Simulation summary

1. single Pb atom on unsupported 1H-phase MoSe2 monolayer with a pore left by removing one Mo and its full shell of six Se: HSE06+rVV10 on r2SCAN+rVV10 geometries (remark: the same calculation in r2SCAN+rVV10 missed its lab check; the empty opening is metastable) binding energy (at its deepest site, against the free atom, positive if bound) 6.31 eV
2. one Li atom on free-standing graphene with a Stone-Wales defect: r2SCAN+rVV10 (remark: this method missed its lab check) binding energy (at its deepest site, against the free atom, positive if bound) 1.76 eV, energy relative to the free atom (at the transition state for passing through) 1.58 eV, energy relative to bulk Li (at its deepest site) -0.14 eV, energy relative to bulk Li (at the transition state for passing through) 3.20 eV, energy relative to an adatom on the pristine sheet (at its deepest site) -0.37 eV, energy relative to an adatom on the pristine sheet (at the transition state for passing through) 2.97 eV
3. Ru (P6_3/mmc), pair of H atoms occupying interstitial sites, 96-site supercell, 2.25 Å apart, sharing 3 host neighbours, each H beside 6 Ru: RPBE on rescaled r2SCAN geometries (remark: not checked against measurements) binding energy (positive if they attract) -0.030 eV
4. single Mn atom on freestanding 1T-PtSe2 monolayer with one Se vacancy in the top Se layer: rev-vdW-DF2 on r2SCAN+rVV10 geometries (remark: the same calculation in r2SCAN+rVV10 missed its lab check) binding energy (at its deepest site, against the free atom, positive if bound) 3.99 eV, energy relative to an adatom on the pristine sheet (at its deepest site) -2.08 eV
5. isolated Li atom on a suspended pristine 1T-ZrS2 monolayer: r2SCAN+rVV10 (remark: this method missed its lab check) binding energy (at its deepest site, against the free atom, positive if bound) 3.06 eV, energy relative to bulk Li (at its deepest site) -1.44 eV
6. Cu (Fm-3m), substitutional-interstitial Ta-C pair (Ta on the Cu site), 108-site supercell: r²SCAN (remark: not checked against measurements) binding energy (of the most stable configuration found, positive if they attract) 0.912 eV
7. single Rh atom on suspended monolayer h-BN with a B monovacancy, 2% biaxial tension applied: HSE06+rVV10 on r2SCAN+rVV10 geometries (remark: the same calculation in r2SCAN+rVV10 missed its lab check) binding energy (at its deepest site, against the free atom, positive if bound) 8.44 eV, energy relative to the free atom (at the transition state for passing through) -6.27 eV, energy relative to an adatom on the pristine sheet (at its deepest site) -7.35 eV, energy relative to an adatom on the pristine sheet (at the transition state for passing through) -5.18 eV
8. one Sn atom on free-standing pristine monolayer 1T-TiS2: r2SCAN+rVV10 (remark: this method missed its lab check) binding energy (at its deepest site, against the free atom, positive if bound) 3.45 eV, energy relative to the free atom (at the transition state for passing through) 1.02 eV, energy relative to bulk Sn (at its deepest site) -0.06 eV, energy relative to bulk Sn (at the transition state for passing through) 4.41 eV
9. Al (Fm-3m), defect pair of copper and off-center sulfur, each replacing one aluminum atom,, 108-site supercell, 4.34 Å apart, on lattice sites 3.99 Å apart, sharing no host neighbours, S beside 3 Al: RPBE on rescaled r2SCAN geometries (remark: the same calculation in r2SCAN missed its lab check on indium's pairs in Cu and Ag; takes r2SCAN's k-mesh correction, which is too large for this functional; may include binding to the vacancy beside S; may not be converged with the k-mesh) binding energy (positive if they attract) 0.036 eV
10. individual Fe atom on free-standing graphene with a pore-6 defect (six atoms of one ring removed) and 6 O substitutionals on the rim sites: RPBE on r2SCAN+rVV10 geometries (remark: the same calculation in r2SCAN+rVV10 missed its lab check) binding energy (at its deepest site, against the free atom, positive if bound) 0.53 eV, energy relative to an adatom on the pristine sheet (at its deepest site) -0.55 eV
11. Ga adatom on a free-standing 1T-SnS2 monolayer with a nearest-neighbour S divacancy across the layer, one vacancy in the top and one in the bottom face: rev-vdW-DF2 on r2SCAN+rVV10 geometries (remark: the same calculation in r2SCAN+rVV10 missed its lab check) binding energy (at its deepest site, against the free atom, positive if bound) 2.28 eV, energy relative to an adatom on the pristine sheet (at its deepest site) 0.14 eV
12. single Ir atom on suspended pristine single-layer 1H-WSe2, 6% biaxial tension applied: RPBE on r2SCAN+rVV10 geometries (remark: the same calculation in r2SCAN+rVV10 missed its lab check) binding energy (at its deepest site, against the free atom, positive if bound) 4.32 eV, energy relative to the free atom (at the transition state for passing through) -2.86 eV
13. one Cr atom on free-standing monolayer h-BN with a six-atom hole (one ring) whose 6 rim atoms each carry one H: rev-vdW-DF2 on r2SCAN+rVV10 geometries (remark: the same calculation in r2SCAN+rVV10 missed its lab check) binding energy (at its deepest site, against the free atom, positive if bound) 0.30 eV, energy relative to the free atom (at the transition state for passing through) 0.58 eV, energy relative to an adatom on the pristine sheet (at its deepest site) -0.06 eV, energy relative to an adatom on the pristine sheet (at the transition state for passing through) 0.83 eV
14. isolated Ga atom on a suspended pristine 1T-ZrS2 monolayer: rev-vdW-DF2 on r2SCAN+rVV10 geometries (remark: the same calculation in r2SCAN+rVV10 missed its lab check) binding energy (at its deepest site, against the free atom, positive if bound) 2.52 eV
15. one Ti atom on free-standing pristine graphene, at 2% biaxial tension: HSE06+rVV10 on r2SCAN+rVV10 geometries (remark: the same calculation in r2SCAN+rVV10 missed its lab check) binding energy (at its deepest site, against the free atom, positive if bound) 1.58 eV, energy relative to the free atom (at the transition state for passing through) 5.33 eV
16. Al single atom on a free-standing 1H-MoS2 monolayer with a single O-for-S substitution in the top S layer: HSE06+rVV10 on r2SCAN+rVV10 geometries (remark: the same calculation in r2SCAN+rVV10 missed its lab check) binding energy (at its deepest site, against the free atom, positive if bound) 2.47 eV, energy relative to the free atom (at the transition state for passing through) 1.43 eV, energy relative to an adatom on the pristine sheet (at its deepest site) -0.79 eV, energy relative to an adatom on the pristine sheet (at the transition state for passing through) 3.11 eV
17. single Li atom on free-standing pristine h-BN monolayer: RPBE on r2SCAN+rVV10 geometries (remark: the same calculation in r2SCAN+rVV10 missed its lab check) binding energy (at its deepest site, against the free atom, positive if bound) -0.06 eV, energy relative to the free atom (at the transition state for passing through) 6.71 eV
18. single Pt atom on free-standing ML 1H-MoTe2 with one empty Te column: RPBE on r2SCAN+rVV10 geometries (remark: the same calculation in r2SCAN+rVV10 missed its lab check) binding energy (at its deepest site, against the free atom, positive if bound) 4.79 eV, energy relative to the free atom (at the transition state for passing through) -3.82 eV, energy relative to an adatom on the pristine sheet (at its deepest site) -2.16 eV, energy relative to an adatom on the pristine sheet (at the transition state for passing through) -1.19 eV
19. isolated Ca atom on a suspended pristine 1T-PtS2 monolayer: HSE06+rVV10 on r2SCAN+rVV10 geometries (remark: the same calculation in r2SCAN+rVV10 missed its lab check) binding energy (at its deepest site, against the free atom, positive if bound) 3.07 eV, energy relative to the free atom (at the transition state for passing through) 0.39 eV
20. Cr adatom on free-standing 1H-phase MoS2 monolayer with three missing S columns about a single ring: rev-vdW-DF2 on r2SCAN+rVV10 geometries (remark: the same calculation in r2SCAN+rVV10 missed its lab check) binding energy (at its deepest site, against the free atom, positive if bound) 3.61 eV, energy relative to the free atom (at the transition state for passing through) -2.74 eV, energy relative to an adatom on the pristine sheet (at its deepest site) -2.23 eV, energy relative to an adatom on the pristine sheet (at the transition state for passing through) -1.36 eV
21. one Ag atom on free-standing monolayer 1H-MoS2 with O substituting both S atoms of one column: rev-vdW-DF2 on r2SCAN+rVV10 geometries (remark: the same calculation in r2SCAN+rVV10 missed its lab check) binding energy (at its deepest site, against the free atom, positive if bound) 0.70 eV, energy relative to the free atom (at the transition state for passing through) 5.27 eV, energy relative to an adatom on the pristine sheet (at its deepest site) 0.02 eV, energy relative to an adatom on the pristine sheet (at the transition state for passing through) 5.98 eV
22. Ir (Fm-3m), C-C pair (interstitial C), 108-site supercell: RPBE on rescaled r2SCAN geometries (remark: not checked against measurements; may not be converged with the k-mesh) binding energy (of the most stable configuration found, positive if they attract) -0.034 eV
23. one In atom adsorbed on a freestanding 1H-MoS2 monolayer bearing one upper-surface V_S, at 4% biaxial tension: r2SCAN+rVV10 (remark: this method missed its lab check) binding energy (at its deepest site, against the free atom, positive if bound) 2.95 eV, energy relative to the free atom (at the transition state for passing through) 1.60 eV, energy relative to bulk In (at its deepest site) -0.31 eV, energy relative to bulk In (at the transition state for passing through) 4.25 eV
24. lone magnesium (Mg) atom on free-standing monolayer hexagonal BN with a single B vacancy whose 3 surrounding atoms are O-substituted: r2SCAN+rVV10 (remark: this method missed its lab check) binding energy (at its deepest site, against the free atom, positive if bound) 0.17 eV, energy relative to the free atom (at the transition state for passing through) 2.45 eV, energy relative to bulk Mg (at its deepest site) 1.64 eV, energy relative to bulk Mg (at the transition state for passing through) 4.26 eV, energy relative to an adatom on the pristine sheet (at its deepest site) -0.03 eV, energy relative to an adatom on the pristine sheet (at the transition state for passing through) 2.59 eV
25. Cs single atom on a free-standing 1H-MoS2 monolayer with a single O-for-S substitution in the top S layer: r2SCAN+rVV10 (remark: this method missed its lab check) binding energy (at its deepest site, against the free atom, positive if bound) 2.70 eV, energy relative to the free atom (at the transition state for passing through) 10.85 eV, energy relative to bulk Cs (at its deepest site) -1.92 eV, energy relative to bulk Cs (at the transition state for passing through) 11.63 eV, energy relative to an adatom on the pristine sheet (at its deepest site) -0.52 eV, energy relative to an adatom on the pristine sheet (at the transition state for passing through) 13.03 eV
26. Co single atom on a free-standing 1H-MoTe2 monolayer with a single O-for-Te substitution in the top Te layer: r2SCAN+rVV10 (remark: this method missed its lab check) binding energy (at its deepest site, against the free atom, positive if bound) 2.89 eV, energy relative to the free atom (at the transition state for passing through) -1.79 eV, energy relative to bulk Co (at its deepest site) 2.01 eV, energy relative to bulk Co (at the transition state for passing through) 3.10 eV, energy relative to an adatom on the pristine sheet (at its deepest site) -0.86 eV, energy relative to an adatom on the pristine sheet (at the transition state for passing through) 0.23 eV
27. single K atom on free-standing pristine h-BN monolayer: HSE06+rVV10 on r2SCAN+rVV10 geometries (remark: the same calculation in r2SCAN+rVV10 missed its lab check) binding energy (at its deepest site, against the free atom, positive if bound) 0.19 eV, energy relative to the free atom (at the transition state for passing through) 11.37 eV
28. one Ru atom on free-standing graphene with a Stone-Wales defect: HSE06+rVV10 on r2SCAN+rVV10 geometries (remark: the same calculation in r2SCAN+rVV10 missed its lab check) binding energy (at its deepest site, against the free atom, positive if bound) 1.72 eV, energy relative to the free atom (at the transition state for passing through) 1.40 eV, energy relative to an adatom on the pristine sheet (at its deepest site) -0.36 eV, energy relative to an adatom on the pristine sheet (at the transition state for passing through) 2.76 eV
29. single Cu adatom on a free-standing pristine 1H-WSe2 monolayer: HSE06+rVV10 on r2SCAN+rVV10 geometries (remark: the same calculation in r2SCAN+rVV10 missed its lab check) binding energy (at its deepest site, against the free atom, positive if bound) 0.92 eV, energy relative to the free atom (at the transition state for passing through) 1.45 eV
30. lone tin adatom on suspended monolayer graphene with a subnanometre one-ring pore (six C atoms removed) whose 6 edge atoms are each capped by one hydrogen atom: RPBE on r2SCAN+rVV10 geometries (remark: the same calculation in r2SCAN+rVV10 missed its lab check) binding energy (at its deepest site, against the free atom, positive if bound) 0.74 eV, energy relative to the free atom (at the transition state for passing through) 1.01 eV, energy relative to an adatom on the pristine sheet (at its deepest site) -0.77 eV, energy relative to an adatom on the pristine sheet (at the transition state for passing through) 0.98 eV
31. one Bi atom on free-standing graphene with a divacancy whose 4 rim atoms are replaced by O: rev-vdW-DF2 on r2SCAN+rVV10 geometries (remark: the same calculation in r2SCAN+rVV10 missed its lab check) binding energy (at its deepest site, against the free atom, positive if bound) 0.20 eV, energy relative to the free atom (at the transition state for passing through) 1.77 eV, energy relative to an adatom on the pristine sheet (at its deepest site) -0.02 eV, energy relative to an adatom on the pristine sheet (at the transition state for passing through) 1.95 eV
32. Au single atom on a free-standing 1H-MoS2 monolayer with a single O-for-S substitution in the top S layer: r2SCAN+rVV10 (remark: this method missed its lab check) binding energy (at its deepest site, against the free atom, positive if bound) 1.04 eV, energy relative to the free atom (at the transition state for passing through) 4.77 eV, energy relative to bulk Au (at its deepest site) 2.78 eV, energy relative to bulk Au (at the transition state for passing through) 8.58 eV, energy relative to an adatom on the pristine sheet (at its deepest site) 0.00 eV, energy relative to an adatom on the pristine sheet (at the transition state for passing through) 5.81 eV